Computed values

Compound, Symmetry, Case, Functional, Remark, Result
Lu3Ni2PdPb3, P-62m, -, PBEsol, -, enthalpy of formation -0.49 eV/atom
Cd4SeTe3, Pc, "As substituting for Te (site 2 of 3), 1 in 12", HSE06, doubtful: it includes the strain energy of another functional's geometry, substitution energy E_sub 1.93 eV